We ran HSE06 on r2SCAN geometries on interstitial H (charge 0; as H on metal; nearest metals Zn at 1.7 Å, Zn at 1.8 Å, In at 2.9 Å, In at 3.3 Å and In at 3.5 Å) in amorphous In-Ga-Zn oxide (In:Ga:Zn = 2:1:2) (remark: not checked against measurements; a learned potential made the glass; the structure isn't a minimum in HSE06; this form is never the stable one in HSE06) and found that its standard deviation σ of the entire In, Ga and H hyperfine pattern in ESR is 18.4 mT, its second-moment width √M_2 of the full In, Ga and H ESR hyperfine envelope omitting the nucleus with the largest share of M_2 is 10.0 mT and its normalized participation ratio of the spin density (~160-atom cell) is 0.044.

When Si-substituted ZrO2 (monoclinic, P21/c) with a Si cation fraction of 6.25% (Zr30Si2O64 SQS supercell, one configuration, matched to the polar phase's (111) plane at +2% biaxial strain, own lowest-energy orientation) is calculated with r2SCAN+rVV10, the mean Born charge of silicon is 4.17 e, the mean Born charge of zirconium is 5.29 e and the mean Born charge of oxygen is -2.61 e.

When substitutional Ru on the B site (RuB) in BN (F-43m) is calculated with HSE06, the zero-phonon line for hole capture in charge state 0 is 3.29 eV, the Franck-Condon shift d_FC for capture of a hole by a center of charge 0 is 0.60 eV, the mean phonon energy ħω for hole capture at q = 0 is 116 meV, the Huang–Rhys factor S (lower bound, hole capture, q = 0) is 5.2, the classical barrier for nonradiative hole capture in charge state 0 is 3.02 eV and the emission peak energy for radiative hole capture in charge state 0 is 2.69 eV.

When the gas-phase ligand exchange SiHCl3 + Al(C2H5)3 → SiHCl2CH2CH3 + Al(C2H5)2Cl is calculated with PBE0-D3(BJ)//ωB97X-D3(BJ) (remark: not checked against measurements), the ΔH‡(298 K) relative to separated reactants on the singlet surface is 39.2 kJ/mol.

When loss of the CH3C(CH2)C(CH2)CH2 ligand from Ru(CH3C(CH2)C(CH2)CH2)* to the Ru(10-15) surface, leaving Ru* is calculated with harmonic transition-state theory on RPBE//rev-vdW-DF2 (remark: the saddle has no imaginary mode on a rigid slab; the barrier may be far too high, as the path may not begin at the reactant's lowest pose), the 200 °C forward rate constant, log10(k/s⁻¹) is 4.3, the 300 °C forward rate constant, log10(k/s⁻¹) is 5.9, the 400 °C forward rate constant, log10(k/s⁻¹) is 7.0 and the log10 of the backward rate constant in site⁻¹ s⁻¹ at 300 °C and unit coverages is 7.4.

When the reaction Hf(NEtMe)4 → Hf(NEtMe)3* + NEtMe* (with further changes of bonds; Hf(NEtMe)4 = tetrakis(ethylmethylamido)hafnium) on hydroxylated m-ZrO2(-111) with 4.5 bridging OH/nm² (1.33 nm² supercell, gas pressure 10 Pa) is calculated with transition-state theory on HSE06-D3(BJ)//r2SCAN+rVV10 (remark: r2SCAN+rVV10 missed its lab check on sticking probabilities; a higher saddle may lie on the way; an upper limit; includes a rearrangement of the surface; no saddle was found; other bonds change too), the log10 of the site-normalised net rate (s⁻¹) at 150 °C, parallel reactions not considered is 4.1, the log10 of the site-normalised net rate (s⁻¹) at 250 °C, parallel reactions not considered is 4.1, the log10 of the site-normalised net rate (s⁻¹) at 350 °C, parallel reactions not considered is 4.0 and the log10 of the site-normalised net rate (s⁻¹) at 450 °C, parallel reactions not considered is 4.0.

When a neutral C atom interacting with a neutral Fe atom in vacuum (most stable electronic state found, plus sign indicates excess positive charge on the Fe side) is calculated with scalar-relativistic r2SCAN, the dipole moment μ at an interatomic distance of 1.4 Å is 1.78 D.

When one Ar atom in amorphous Si4O5N2 (at one cell's bottleneck, in a ring of 6 Si, 3 N and 3 O atoms, centred 2.01 Å from the nearest atom of the undisturbed glass, closest contact Ar to O 2.62 Å, at the transition state) is calculated with r2SCAN+rVV10 (remark: a learned potential made the glass), the q_Bader(Ar) is -0.03 e, the max. glass-atom displacement is 0.65 angstrom and the strain energy stored in the glass is 0.64 eV.

When an O atom (bonded to 1 In and 2 Ga; 3.63 Å from the defect) at interstitial H (charge -1; as a hydroxyl; nearest metals In at 2.6 Å, Ga at 2.6 Å, Ga at 3.1 Å, In at 3.3 Å and Ga at 3.4 Å) in amorphous InGaZnO4 of low density (5.53 g/cm³) is calculated with r2SCAN (remark: not checked against measurements; a learned potential made the glass; metals trap two of the electrons, and in HSE06 such forms are almost never as stable as charge +1; without the cell's charged background, about 0.2 eV higher per unit of positive charge; with the core hole its sign may differ), the initial-state chemical shift of the O 1s binding energy from its mean in the defect-free film is 0.35 eV and the O 1s binding energy shift in the initial-state approximation, relative to the same atom without the defect is -0.05 eV.

We ran CCSD(T)//ωB97X-D3(BJ) on H⁻ production by DEA to gas-phase CoH2Cl with CoHCl as the neutral fragment (remark: not checked against measurements; some of this molecule's thresholds have a large triples correction; a ground state's spin is unsure; a species has a lower, rearranged form) and found that its thermodynamic threshold (T = 0 K) is 0.31 eV.

We ran PBE0-D3(BJ)/SMD//B3LYP-D4 with 12 explicit outer waters on the aqueous equilibrium [VOCl2(H2O)3]⁺ ⇌ [VOCl2(OH)(H2O)2] + H⁺ (remark: the same calculation in ωB97M-V/SMD missed its lab check; the method's mean absolute error on like measurements is 2.2 log units; a species may have a lower form) and found that its pKa (25 °C) is -5.6.

We ran RPBE on r2SCAN+rVV10 geometries on a shorted capacitor of tetragonal (P4mm) BaTiO3 (001) between SrO-ended SrMoO3(001) electrodes (17 cation planes thick, ending in TiO2, cubic perovskite SrMoO3 strained to fit the film, abrupt single-domain model) (remark: the same calculation in r2SCAN+rVV10 missed its lab check; carriers spilled into the film in r2SCAN+rVV10, so barriers and fields reflect a pinned band edge, not the interface; includes any change in the interface's bonding) and found that its Φ_n(P away from electrode) − Φ_n(P toward electrode) is 0.44 eV.

When the homogeneous gas reaction in which CuCl oxidatively adds H2 to afford CuH2Cl is calculated with transition-state theory with Eckart tunneling on CCSD(T)//ωB97X-D3(BJ) (remark: the same calculation in ωB97M-V missed its lab check on rates; a large T1 diagnostic; needs a change of spin, so may be far slower; may be far slower at low pressure; a path in another spin may be far faster; its basis overbinds saddles with such heavy atoms, so the barrier is probably too low), the log10 of the high-pressure rate constant k_∞ (cm³ molecule⁻¹ s⁻¹) on the triplet potential energy surface at T = 100 °C is -56.1, the log10 of the high-pressure rate constant k_∞ (cm³ molecule⁻¹ s⁻¹) on the triplet potential energy surface at T = 200 °C is -46.4, the log10 of the high-pressure rate constant k_∞ (cm³ molecule⁻¹ s⁻¹) on the triplet potential energy surface at T = 300 °C is -40.0 and the log10 of the high-pressure rate constant k_∞ (cm³ molecule⁻¹ s⁻¹) on the triplet potential energy surface at T = 400 °C is -35.5.

When the reaction H* + Cl* → HCl(g) (recombinative desorption) at neighbouring atoms of two dimers in one row (Si-H and Ge-Cl) on otherwise H-terminated Si(001)-(2×1) (in-plane supercell area 2.36 nm²) is calculated with r2SCAN+rVV10 (remark: the saddle may be that of another motion), the change in activation barrier due to zero-point energy is -0.05 eV.

We ran ωB97M-V//ωB97X-D3(BJ) on gaseous Co(C2H4) (name: (ethylene)cobalt) (remark: not checked against measurements; a ground state's spin is unsure; spin-contaminated) and found that its adiabatic ionisation potential (AIP) is 5.99 eV, its E(neutral) − E(anion) with both at the neutral equilibrium geometry is 0.30 eV, its adiabatic electron affinity (AEA) is 0.38 eV and its negative-ion vertical detachment energy is 0.35 eV.

When C2H6 adsorbed on Ni(111) is calculated with rev-vdW-DF2, the ΔZPVE on adsorption is 0 eV, the net adsorbate charge (Bader partitioning of the electron density) is -0.02 e, the work function shift on adsorption at 1 adsorbate per 0.85 nm² is -0.27 eV and the ω_max of the adsorbate (harmonic) is 3009 cm-1.

We ran r2SCAN-D4/SMD//B3LYP-D4 with 12 explicit outer waters on the reaction [MoO2Cl2(H2O)2](aq) ⇌ [MoO2Cl2(OH)(H2O)]⁻(aq) + H⁺(aq) (remark: the same calculation in ωB97M-V/SMD missed its lab check; the method's mean absolute error on like measurements is 2.6 log units) and found that its pKa (25 °C) is -1.6.

When tBuCOOH adsorbed on β-Si3N4(0001) with 6.0 NH2 and 6.0 NH per nm² (undissociated, 0.67 molecules/nm²) is calculated with rev-vdW-DF2//r2SCAN+rVV10 (remark: not checked against measurements), the E_ad (negative values indicate attraction to the surface) is -0.79 eV.

We ran ωB97M-V//r2SCAN+rVV10 on the reaction Al* + 3 F* + 2 H2(g) → Al vacancy + AlH2F(g) + 2 HF(g) at a top Al atom (originally bonded to 4 F and 2 O) on amorphous AlOF (in a rebuilt form of the surface, 1.39 nm² cell) (remark: r2SCAN+rVV10 missed its lab check on which materials etch; one site of one small amorphous model) and found that its overall ΔE per removed atom is 8.66 eV.

We ran PBEsol on rescaled r2SCAN geometries on a suspended 0.95 nm diameter [2-1-10]-oriented nanowire of MoP (P-6m2) (16 atoms per unit cell, composition Mo8P8) and found that its max. site magnetic moment is 0.55 μ_B, its algebraically smallest magnetic moment on any atom (largest moment defined as positive) is -0.02 μ_B and its sum of local magnetic moments per 16-atom cell is 0.78 μ_B.

We ran scalar-relativistic r2SCAN on a neutral Li atom interacting with a neutral Mo atom in vacuum (for the lowest-energy unrestricted determinant found) and found that its twice the total spin projection (2S_z) at 0.1 Å is 3, its twice the total spin projection (2S_z) at 0.125 Å is 3, its twice the total spin projection (2S_z) at 0.15 Å is 3, its twice the total spin projection (2S_z) at 0.2 Å is 3, its twice the total spin projection (2S_z) at 0.25 Å is 3 and its twice the total spin projection (2S_z) at 0.3 Å is 3.

We ran RPBE on rescaled r2SCAN geometries on cleavage through a sheet of Sn on Cu sites in the (111) plane of Cu (Fm-3m) (4.52 Sn per nm² or 1 per 4 primitive cells of the plane, neutral cell, cut between atomic planes 2.06 Å apart) (remark: the same calculation in r2SCAN missed its lab check) and found that its change in relaxed cleavage energy per tin atom (energy of segregation from the crystal to the cleaved surface, negative means embrittlement) is -1.26 eV and its change in relaxed work of separation ΔW_sep/W_sep,0 relative to the pure crystal is -38.8 %.

When substitutional H on the As site (HAs) in zinc-blende AlAs (F-43m) (off-centre H configuration with q = +2, phonon–electron scattering omitted) is calculated with r2SCAN + T-matrix and Boltzmann transport (remark: this method missed its lab check on dopants that give free carriers; the defect's scattering is probably a little low), the defect concentration for a 10% reduction in lattice thermal conductivity at 300 K is 1.8e+18 cm^-3 and the defect concentration for a 50% reduction in lattice thermal conductivity at 300 K is 2.3e+19 cm^-3.

When the gas-phase reaction Sn(vinyl)Cl3 → SnHCl3 + C2H2 is calculated with CCSD(T)//PBE0-D3(BJ) (remark: not checked against measurements), the one-step activation enthalpy at 298 K is 360.2 kJ/mol.